Calculated properties

PBEsol+DMFT gives Rb2PdH4 (P42/mnm) a largest lasting moment of a d shell in the paramagnet of 0.000 μB and a largest instantaneous moment of a d shell of 0.660 μB. LDA predicts that tetragonal Zr3MoRh2 (P4/mmm) has a computed band gap of 0.00 eV. PBEsol predicts that SrMnGe (P4/nmm) (-1% uniaxial strain along [001]) has a mean transverse strain of 0.161 %. PBEsol gives B33 NiTi (Cmcm) (-1.5% biaxial strain in the (001) plane) a lowest optical phonon at the zone centre (negative if imaginary) of 157.9 cm⁻¹. r2SCAN gives SnIn4Te7 (P-3m1) a density of states within about 0.4 eV of the Fermi level of 0.287 states/eV per atom. PBEsol gives cubic KRbSe (F-43m) an energy of formation of -1.06 eV per atom. r2SCAN predicts that Au2S (Pn-3m) (+1.6% uniaxial strain along [111]) has a computed smallest direct gap of 2.423 eV. LDA predicts that cubic SnTe (-0.75% uniaxial strain along [001]) (remark: doubtful; without LO-TO splitting) has a top optical phonon of 39 cm⁻¹. Measurements on unstrained SnTe (rock salt, Fm-3m) find a zone-centre TO phonon of 3.2 meV (4 K). LDA gives cubic TiMoNiAl (F-43m) a computed band gap of 0.00 eV. r2SCAN gives hexagonal ZrVP (P-62m) (on the lattice of ZrMoP) a density of states within about 0.2 eV of the Fermi level of 0.316 states/eV per atom, a spin polarisation near the Fermi level of -35.07 % and a largest spin moment on one atom of 1.465 μB. PBEsol gives tetragonal In2BP3 (I-4m2) (-1.2% biaxial strain in the (001) plane) an energy relative to the unstrained cell of 2.442 meV/atom and a mean in-plane stress, positive in tension of -1.583 GPa. HSE06 predicts that trigonal NbV3W2 (P3m1) has an energy of formation of -0.02 eV per atom.